Simulation summary

plasma-free ALD of iridium on (100)-oriented iridium using cyclopentadienyliridium dicarbonyl and then O3, doses: 10 Pa for 2 s then 100 Pa for 10 s, with 5 s purges by a mean-field microkinetic model on optB88-vdW//rev-vdW-DF2 (worse than guessing on published processes) (remark: this model missed its lab check; the precursor already loosens a ligand as it lands; the model has no sink for the precursor's carbon, so any that stays limits growth) → bottom of the ALD process temperature window, scan of 50–400 °C 75 °C
Cu(hfac)(vtms)/HCOOH thermal ALD of Cu on Cu(111), doses: 10 Pa for 2 s then 100 Pa for 10 s, with 5 s purges, hfac: hexafluoroacetylacetonate, vtms: vinyltrimethylsilane, SiC5H12 by a mean-field microkinetic model on rev-vdW-DF2 (worse than guessing on published processes) (remark: this model missed its lab check; a ligand's loss in the gas isn't simulated, so a lack of growth or a window may be false; the model has no sink for the precursor's carbon, so any that stays limits growth; the precursor may go on decomposing, so the real window may end far lower; the film may be impure; the window has gaps) → bottom of the ALD process temperature window, scan of 50–400 °C 50 °C